MoPdSe4 (P21/c) by GGA-PBEsol → mean interatomic distance between palladium and its 6 nearest neighbouring atoms 2.583 angstrom, mean interatomic distance between molybdenum and its 6 nearest neighbouring atoms 2.489 angstrom